Simulation summary

Calculations on Cu16Zn8TiSn7S32 [Cm] with r²SCANh yield a formation enthalpy of -0.6 eV/atom. With r²SCAN, we obtain for O12 P4 Ti1 [Pbcn, #60] (spin polarisation off) a density of 2.77 g cm⁻³ and an atomisation energy per atom of 5.51 eV/atom.